First-principles data

## monoclinic OF7P (No. 12)
r²SCAN+rVV10 results
G-modulus: 4 GPa
elastic modulus: 11 GPa

## Ti2GaC (R-3m)
GGA-PBEsol results
G-modulus: 104 GPa
elastic modulus: 252 GPa

## monoclinic Mg3SiB2O12C2 (No. 5)
r²SCAN+rVV10 results
G-modulus: 69 GPa
elastic modulus: 181 GPa

## cubic Sc3MgS4 (No. 221)
r²SCAN results
G-modulus: 60 GPa
elastic modulus: 150 GPa